Calculated properties

HSE06 on r2SCAN geometries gives a Ga atom (bonded to 4 O; 3.82 Å from the defect) at interstitial H (charge +1; as a hydroxyl; nearest metals Ga at 2.4 Å, In at 2.6 Å, Zn at 3.2 Å, Zn at 3.4 Å and Ga at 3.8 Å) in reduced-density amorphous InGaZnO4 (ρ = 5.24 g cm⁻³) (remark: such values missed their lab check; a learned potential made the glass; the structure isn't a minimum in HSE06) a quadrupole interaction constant C_Q of the ⁷¹Ga nucleus of 14.6 MHz.
DFT-r2SCAN gives Ir in an interstitial position (Ir(i)) in low quartz (silica) (total magnetic moment 0 μB for q = +3 and 1 μB for q = +2, metastable configuration at q = +2) (remark: a lower electronic state was found; an unsure charge correction; one charge would lose its carrier to a band; such values missed their lab check) a full width at half maximum of the emission band at 0 K for electron capture at charge +3 of 0.57 eV.
RPBE//rev-vdW-DF2 gives Ru(dmbd)(CO)3 adsorbed on Ru(0001) precovered with 5.0 O per nm² (1.59 nm² cell, dmbd: 2,3-dimethylbutadiene) (remark: the same calculation in rev-vdW-DF2 missed its lab check on clean surfaces; a ligand is bound by another atom than usual; an adsorbed state may be short-lived) a ΔE_ads relative to the clean surface (positive = weaker adsorption) of 0.69 eV.
transition-state theory on r2SCAN+rVV10 gives the reaction Hf(NMe2)4 → HfC8H24N4(H)* (in which the surface's O-H bond parts, with what it took from the surface in brackets; Hf(NMe2)4 = tetrakis(dimethylamido)hafnium) at a full inhibitor layer of (dimethylamino)trimethylsilane (bound by SiMe3(NMe2) + H* → SiC3H9* + C2H7N; 2.5 per nm²), less one molecule per cell, on a-HfO2 with an OH site density of 6.7 sites/nm² (1.19 nm² supercell, gas pressure 10 Pa) (remark: not checked against measurements; from a constrained structure, not a true saddle; one patch of a glass that a learned potential made; the product can fall back, so it assumes a further step that takes 1 s; with estimated vibrations) a log10 of the net rate per site in s⁻¹ at 150 °C, for this reaction in the absence of competing ones of -5.7, a log10 of the net rate per site in s⁻¹ at 250 °C, for this reaction in the absence of competing ones of -8.6 and a log10 of the net rate per site in s⁻¹ at 350 °C, for this reaction in the absence of competing ones of -10.5.